Computed values

r2SCAN+rVV10 run on amorphous WO₃ with 4.1 × 10¹⁴ OH/cm² (model of W native oxide), reaction O-[C5H13O2Si]* + Hf(NMe2)4 → O-Hf(NMe2)3* + [C5H13O2Si]NMe2 (Hf(NMe2)4 = tetrakis(dimethylamido)hafnium) at a full inhibitor layer of trimethoxy(propyl)silane (bound by Si(nPr)(OMe)3 + H* → SiC5H13O2* + CH4O; 2.0 per nm²), less one molecule per cell,, cell footprint 1.46 nm² (remark: not checked against measurements; from a constrained structure, not a true saddle; one patch of a glass that a learned potential made) finished: E_TS − E(separated reactants) = 0.17 eV, transition-state energy relative to the adsorbed state = 1.25 eV